DFT results

amorphous P0.7La0.3O2.2 on 4H-SiC by r²SCAN with hybrid band edges (remark: a learned potential made the glass; this method failed a lab check: barrier for electrons) → conduction-band offset (P0.7La0.3O2.2 minus 4H-SiC) 3.578 eV
B2 PrHg(110)/triclinic HZO(001) [baddeleyite (001)] Schottky contact by r²SCAN+rVV10 with HSE06 band edges (remark: this method failed a lab check: a barrier's change between two metals on one substrate; 4f levels left out) → electron injection barrier 0.69 eV, hole injection barrier 4.68 eV
In0.4375Al0.5625As/In0.75Al0.25As0.125P0.875 on InP(110) by HSE06 + spin-orbit coupling → conduction-band offset (In0.75Al0.25As0.125P0.875 minus In0.4375Al0.5625As) -0.093 eV, valence-band offset (In0.4375Al0.5625As minus In0.75Al0.25As0.125P0.875) 0.182 eV, calculated band gap of In0.4375Al0.5625As 1.497 eV, calculated band gap of In0.75Al0.25As0.125P0.875 1.586 eV
rhombohedral RbNdSe2(0001) covered by orthorhombic silver copper sulfide (001) by r²SCAN+rVV10 with HSE06 band edges (remark: 4f levels left out) → valence-band offset (AgCuS minus RbNdSe2) -0.54 eV, conduction-band offset (AgCuS minus RbNdSe2) -1.92 eV
half-Heusler yttrium platinum antimonide (110) covered by tetragonal barium titanate (110) by r²SCAN+rVV10 with HSE06 band edges → valence-band offset (BaTiO3 minus YPtSb) -3.58 eV, conduction-band offset (BaTiO3 minus YPtSb) -0.93 eV
Mo0.25W0.75Te2 on MoS2 by r²SCAN+rVV10 with HSE06 band edges → conduction-band offset (Mo0.25W0.75Te2 minus MoS2) 0.501 eV
cubic Co2MnSi(110)/tetragonal InGaP2(100) [zincblende (110)] interface by r²SCAN+rVV10 (remark: this method failed a lab check: work of separation) → work of separation 2.54 J m-2
zirconium(0001)/C-terminated Ti3AlC(001) (antiperovskite structure) interface by r²SCAN+rVV10 → work of separation 3.68 J m-2, adhesion work (no more than twice the surface energy of the metal) 3.68 J m-2, Young's contact angle 27 °, equilibrium interfacial distance d0 2.28 angstrom
F as an interstitial at the interface of NiSi(100) on Si(111), 1.3×10¹⁴ per cm² by r²SCAN (remark: another sort of site lies lower; an idealized interface; this method failed its lab check) → electron barrier height 0.36 eV, p-type SBH 0.41 eV
tetragonal HgCdTe2(112) [zincblende (110)]/tetragonal copper aluminum disulfide (110) interface by r²SCAN+rVV10 → work of separation 0.25 J m-2, closest atomic contact across the interface 2.49 angstrom, interface dipole -0.57 eV
ZnCdTe (93.75% Zn)/ZnSTe (87.5% Te) heterojunction, (110) orientation, at the in-plane lattice constant of GaSb by HSE06 + spin-orbit coupling → conduction-band offset (ZnS0.125Te0.875 minus Zn0.9375Cd0.0625Te) -0.240 eV, valence-band offset (Zn0.9375Cd0.0625Te minus ZnS0.125Te0.875) 0.033 eV, calculated band gap of Zn0.9375Cd0.0625Te 1.912 eV, calculated band gap of ZnS0.125Te0.875 1.704 eV
I41/amd Sn(100) on R-3m Sb2Te3(0001) by r²SCAN+rVV10 (remark: this method failed a lab check: work of separation) → work of separation 0.43 J m-2